## CaAuGa (C2/m), (100) surface, 7.7 Å film
HSEsol results
average DOS within approximately ±0.2 eV of the Fermi level: 0.497 states/eV per atom

## SnZnSSe (P3m1, No. 156), 2D slab, 1 layer
TASK results
remark: doubtful
valence band maximum below the vacuum level: 5.86 eV